First-principles data

PBEsol+DMFT gives the (001) surface of Ru2CoAl2 (I4/mmm) (14.0 Å film) a long-time d-shell moment in the paramagnet (maximum over sites) of 1.599 Bohr magnetons, a maximum equal-time d-shell moment of 1.925 Bohr magnetons and a m*/m<sub>band</sub> of 2.842.

r2SCAN predicts that a neutral missing Ge atom in tetragonal CdIn<sub>2</sub>GeN<sub>4</sub> (I-42m) (periodic cell with 32 atoms) has an average outward breathing displacement of the defect's nearest neighbours of 0.334 Å and a maximum host-atom displacement Δr<sub>max</sub> of 0.334 Å.

r2SCAN+rVV10 gives the (11-20) surface of Pd2NiAu (R-3m) (6.9 Å film) (remark: doubtful: it includes the strain energy of another functional's geometry) a surface energy γ of 1.98 J m-2.

TM gives orthorhombic Al<sub>4</sub>CO<sub>4</sub> (Cmc2<sub>1</sub>) a theoretical widest gap in the density of states around E<sub>F</sub> of 3.765 eV and a theoretical E<sub>gap</sub> (HOMO-LUMO) of 3.765 eV.

HSE06 predicts that neutral interstitial As in trigonal CaMg<sub>2</sub>PAs (P3m1) (periodic cell with 30 atoms) has a theoretical widest gap in the density of states around E<sub>F</sub> of 0.893 eV, a theoretical E<sub>gap</sub> (HOMO-LUMO) of 0.406 eV, a total spin magnetic moment of the cell of 1 Bohr magnetons and a highest spin magnetic moment among all atomic sites of 0.209 Bohr magnetons.

PBEsol gives the (010) surface of NbRu2NiAl2 (Amm2) (8.4 Å film) a density of states N(E) averaged over approximately E<sub>F</sub> ± 0.2 eV of 0.617 states/eV per atom.

r2SCAN+rVV10 gives rhombohedral Ru<sub>2</sub>PtNiAl<sub>4</sub> (R-3m) a density of states N(E) averaged over approximately E<sub>F</sub> ± 0.2 eV of 0.364 states/eV per atom.

r2SCAN predicts that orthorhombic Ti<sub>5</sub>Ir<sub>6</sub>Zn (001) (Immm) (18.5-Å-thick slab) has a surface energy γ of 2.57 J m-2.

r2SCAN predicts that tetragonal YbRu<sub>2</sub>Si<sub>2</sub> (100) (I4/mmm) (6.2-Å-thick slab) has an average nearest-neighbour interatomic distance of 2.492 Å, a separation of the film's two opposite outermost atomic planes of 4.142 Å and a shortest interatomic distance of 2.314 Å.

PBEsol predicts that rhombohedral ordered Mg<sub>0.2</sub>Cd<sub>0.8</sub>S<sub>0.6</sub>Se<sub>0.4</sub> (11-20) (R3m) (8.3-Å-thick slab) has an ionisation energy of 5.91 eV.

rVV10 gives a sheet of NiV2F12 (P-1) (1 layer) a cleavage energy of 0.24 J m-2.

r2SCAN gives AgCuFe2O4 (P-6m2) an a of 3.028 Å and a unit cell dimension c of 11.97 Å.

vdW-DF-cx predicts that PbTe (Cmcm) has a theoretical E<sub>gap</sub> (HOMO-LUMO) of 0.063 eV.

DD-r2SCANH gives rhombohedral MnB<sub>2</sub>GeO<sub>6</sub> (R-3) a theoretical widest gap in the density of states around E<sub>F</sub> of 6.251 eV, a theoretical E<sub>gap</sub> (HOMO-LUMO) of 6.251 eV and a highest spin magnetic moment among all atomic sites of 4.652 Bohr magnetons.

PBEsol predicts that tetragonal Sc<sub>5</sub>Ni<sub>4</sub>Zn (110) (P4/mmm) (8.9-Å-thick slab) has a density of states N(E) averaged over approximately E<sub>F</sub> ± 0.2 eV of 0.777 states/eV per atom.

CAM-B3LYP gives a neutral Sn antisite on the Si site (next to 3 Si and 1 Sn) in cubic ordered Sn<sub>0.0625</sub>Ge<sub>0.0625</sub>Si<sub>0.875</sub> (F-43m) (periodic cell with 32 atoms) a theoretical widest gap in the density of states around E<sub>F</sub> of 3.272 eV and a theoretical E<sub>gap</sub> (HOMO-LUMO) of 3.272 eV.

optPBE-vdW gives rhombohedral AgMnSe<sub>2</sub> (11-20) (R3m) (7.3-Å-thick slab) (remark: not the ground state) a workfunction of 5.02 eV.

HSE06 gives Pb incorporated on the Sn sublattice in α-SnO (P4/nmm) (1 out of 16) a density of states N(E) averaged over approximately E<sub>F</sub> ± 0.4 eV of 0.019 states/eV per atom.

r2SCAN gives B incorporated on the C sublattice (next to 6 Ti) in rhombohedral Ti<sub>3</sub>TaC<sub>2</sub> (R-3m) (1 out of 8) a substitution energy E<sub>sub</sub> of 1.24 eV.

r2SCAN+rVV10 predicts that a neutral missing Zr atom (next to 3 Si and 4 Zn) in orthorhombic Zr<sub>2</sub>ZnSi (Amm2) (periodic cell with 28 atoms) has a density of states N(E) averaged over approximately E<sub>F</sub> ± 0.4 eV of 0.632 states/eV per atom.

LDA gives Se incorporated on the Te sublattice (next to 2 Cd, 1 Hg and 1 Zn) in orthorhombic ordered Cd<sub>0.5</sub>Hg<sub>0.25</sub>Zn<sub>0.25</sub>Te (Pmm2) (1 out of 16) a theoretical widest gap in the density of states around E<sub>F</sub> of 0.327 eV and a theoretical E<sub>gap</sub> (HOMO-LUMO) of 0.327 eV.

r2SCAN predicts that tetragonal LaPtGa<sub>3</sub> (100) (I4mm) (10.8-Å-thick slab) has an average nearest-neighbour interatomic distance of 2.653 Å, a separation of the film's two opposite outermost atomic planes of 9.102 Å and a shortest interatomic distance of 2.461 Å.

HSE06 predicts that Sn incorporated on the Ta sublattice (site 2 of 3) in tetragonal Ta<sub>5</sub>Rh (P4/mmm) (1 out of 20) has a density of states N(E) averaged over approximately E<sub>F</sub> ± 0.4 eV of 0.622 states/eV per atom.

optB88-vdW predicts that trigonal InGa<sub>2</sub>N<sub>2</sub>As (11-20) (P3m1) (5.3-Å-thick slab) (remark: doubtful: it includes the strain energy of another functional's geometry) has a surface energy γ of 0.85 J m-2.